compound & symmetry & method & nearest neighbours (Pu–O) [Å] & nearest neighbours (K–O) [Å] & nearest neighbours (Ac–O) [Å] \\
\hline
K2AcPu3O12 & C2/m & r²SCAN+U & 1.82 & 2.66 & 2.69 \\